Computed values

[HISS] monoclinic HfO₂, Ba_Hf, N↑ − N↓ equivalent to 0 μB at q = 0 and 1 μB at q = -1 (remark: a lower electronic state was found; one charge is never the lowest (negative U); the carrier changes its orbital on the way; such barriers missed their lab check, and real ones can be far lower): Marcus activation energy for electron capture by the defect in charge state 0 = 0.04 eV
[DD-r2SCAN] bixbyite In₂O₃, P_O, N↑ − N↓ equivalent to 1 μB at q = +4 and 0 μB at q = +3 (remark: it has rearranged away from the named sites; one charge is never the lowest (negative U); one vibration describes it poorly; such barriers missed their lab check, and real ones can be far lower): Marcus activation energy for electron capture by the defect in charge state +4 = 0.08 eV
[HISS] 4H-SiC (P6₃mc), Cl_C–V_C pair, hh configuration (hexagonal C site + hexagonal C site), total magnetic moment 0 μB for q = +1 and 1 μB for q = 0 (remark: the carrier changes its orbital on the way; such barriers missed their lab check, and real ones can be far lower): Marcus activation energy for electron capture by the defect in charge state +1 = 0.00 eV, ΔE_b for h⁺ capture (Marcus), initial charge state 0 = 1.79 eV
[HSE06] wurtzite AlN (P6₃mc), Zn_Al, N↑ − N↓ equivalent to 1 μB at q = 0 and 0 μB at q = -1 (remark: such barriers missed their lab check, and real ones can be far lower): ΔE_b for h⁺ capture (Marcus), initial charge state -1 = 0.02 eV
[HSE06] beta-Ga₂O₃ (C2/m), V_Ga, Ga site with O coordination number 4 and average bond distance 1.84 Å, supercell moment 2 μB for charge -1, 1 μB for charge -2, metastable atomic arrangement for charge -1 (remark: one charge is never the lowest (negative U); the carrier changes its orbital on the way; the host also self-traps holes; such barriers missed their lab check, and real ones can be far lower): ΔE_b for h⁺ capture (Marcus), initial charge state -2 = 0.02 eV
[r2SCAN] α-quartz SiO₂ (P3₂21), Os_Si, N↑ − N↓ equivalent to 2 μB at q = +2 and 1 μB at q = +1 (remark: the spin is unsure; from an extrapolated curve; such barriers missed their lab check, and real ones can be far lower): ΔE_b for h⁺ capture (Marcus), initial charge state +1 = 0.19 eV
[r2SCAN] indium gallium zinc oxide InGaZnO₄ (P2/m), N_O, ordered cation arrangement, O site bonded to 3 In and 1 Zn at 2.12 Å on average, net magnetization 0 μB (q = +5), 1 μB (q = +4) (remark: it has rearranged away from the named sites; a lower electronic state was found; an unsure charge correction; one charge would lose its carrier to a band; such barriers missed their lab check, and real ones can be far lower): Marcus activation energy for electron capture by the defect in charge state +5 = 0.42 eV, classical hole-capture energy barrier from the crossing of the configuration-coordinate curves, initial charge +4 = 0.80 eV, ΔE_b for h⁺ capture (Marcus), initial charge state +4 = 0.77 eV
[HSE06] C (Fd-3m), Cu on C's site, net spin 2 μB at charge +1 and 3 μB at charge 0 (remark: the spin is unsure; such barriers missed their lab check, and real ones can be far lower): ΔE_b for h⁺ capture (Marcus), initial charge state 0 = 0.64 eV
[HISS] diamond cubic Si (Fd3̄m), Sn_Si–Hᵢ pair, M_tot = 0 μ_B at q = +1, M_tot = 1 μ_B at q = 0, metastable state at q = +1 (remark: one charge is never the lowest (negative U); other motions may carry the capture; such barriers missed their lab check, and real ones can be far lower): Marcus activation energy for electron capture by the defect in charge state +1 = 1.60 eV
[r2SCAN] β-Si₃N₄, Cᵢ, N↑ − N↓ equivalent to 2 μB at q = 0 and 1 μB at q = -1 (remark: other motions may carry the capture; the carrier changes its orbital on the way; such barriers missed their lab check, and real ones can be far lower): Marcus activation energy for electron capture by the defect in charge state 0 = 0.61 eV
[HISS] monoclinic ZrO₂ (P2₁/c), V_Zr, M_tot = 1 μ_B at q = -1, M_tot = 0 μ_B at q = -2, metastable state at q = -1 (remark: one charge is never the lowest (negative U); the host also self-traps holes; such barriers missed their lab check, and real ones can be far lower): ΔE_b for h⁺ capture (Marcus), initial charge state -2 = 0.11 eV
[DD-r2SCAN] wurtzite GaN (P63mc), B on Ga's site, net spin 1 μB at charge +1 and 0 μB at charge 0 (remark: from an extrapolated curve; such barriers missed their lab check, and real ones can be far lower): Marcus activation energy for electron capture by the defect in charge state +1 = 0.54 eV, classical hole-capture energy barrier from the crossing of the configuration-coordinate curves, initial charge 0 = 0.34 eV, ΔE_b for h⁺ capture (Marcus), initial charge state 0 = 0.18 eV
[DD-r2SCAN] zincblende Si₀.₅Ge₀.₅, Mnᵢ, ordered-alloy cell, N↑ − N↓ equivalent to 5 μB with defect charge +2 and 4 μB with defect charge +1 (remark: such barriers missed their lab check, and real ones can be far lower): Marcus activation energy for electron capture by the defect in charge state +2 = 1.55 eV, classical hole-capture energy barrier from the crossing of the configuration-coordinate curves, initial charge +1 = 0.11 eV, ΔE_b for h⁺ capture (Marcus), initial charge state +1 = 0.11 eV
[DD-r2SCAN] cubic Y₂O₃, V_O, N↑ − N↓ equivalent to 0 μB at q = +2 and 1 μB at q = +1 (remark: such barriers missed their lab check, and real ones can be far lower): Marcus activation energy for electron capture by the defect in charge state +2 = 1.03 eV
[HSE06] alpha-Al₂O₃ (R3̄c), P_O, N↑ − N↓ equivalent to 0 μB at q = +7 and 1 μB at q = +6 (remark: it has rearranged away from the named sites; one charge is never the lowest (negative U); the same atoms are lower as another defect; an unsure charge correction; such barriers missed their lab check, and real ones can be far lower): Marcus activation energy for electron capture by the defect in charge state +7 = 1.26 eV, classical hole-capture energy barrier from the crossing of the configuration-coordinate curves, initial charge +6 = 0.32 eV, ΔE_b for h⁺ capture (Marcus), initial charge state +6 = 0.38 eV
[DD-r2SCAN] diamond-cubic Ge, N_Ge–V_Ge pair, N↑ − N↓ equivalent to 1 μB at q = 0 and 0 μB at q = -1 (remark: the spin is unsure; a lower electronic state was found; other motions may carry the capture; depends on the cell's size; such barriers missed their lab check, and real ones can be far lower): Marcus activation energy for electron capture by the defect in charge state 0 = 0.51 eV
[r2SCAN] zinc-blende GaAs (F-43m), Cr on Ga's site, net spin 3 μB at charge 0 and 4 μB at charge -1 (remark: such barriers missed their lab check, and real ones can be far lower): Marcus activation energy for electron capture by the defect in charge state 0 = 0.06 eV, ΔE_b for h⁺ capture (Marcus), initial charge state -1 = 0.66 eV